Calculated properties

transition-state theory on ωB97M-V//r²SCAN+rVV10 with a CCSD(T) cluster correction run on Si(100)-(2×1) surface with every surface dimer terminated by one H per atom, etch step H2O2(g) → H2O (near the surface, with no covalent bond to it) + O (on the site's own Si and its neighbour Si), with the surface's Si-Si (the named bond) parted (the first reaction of H2O2 near the Si-Si dimer bond of (*Si)2(*SiH)Si(OH)), 1.18 nm² cell (remark: r2SCAN+rVV10 missed its lab check on barriers; another bond may react more easily) finished: log10 of the rate of crossing the barrier in s⁻¹ (from the gas at 1 Torr, per free site, 25 °C) = -8.9, log10 of the rate of crossing the barrier in s⁻¹ (from the gas at 1 Torr, per free site, 250 °C) = -4.4, log10 of the rate of crossing the barrier in s⁻¹ (from the gas at 1 Torr, per free site, 600 °C) = -1.9, log10 of the rate constant of crossing the barrier in s⁻¹ (from the adsorbed state, 25 °C) = -4.5, log10 of the rate constant of crossing the barrier in s⁻¹ (from the adsorbed state, 250 °C) = 2.5, log10 of the rate constant of crossing the barrier in s⁻¹ (from the adsorbed state, 600 °C) = 6.2